DFT results

Ca2PdN2 (I4/mmm) / r²SCAN / volume 15.8 Å³/atom
HfZr2TiO8 (P-42m) / HSE06+BSE / binding energy of the lowest direct exciton 0.617 eV / energy of the lowest bright exciton 4.591 eV / refractive index at 589 nm with excitons 2.339